Task: estimate the DFT-r2SCAN result for monoclinic ScSi$_{2}$ (space group C2/m, No. 12).
Answer: bulk resistivity times mean free path along the axis where the product is largest 39.8 ×10⁻¹⁶ Ω m²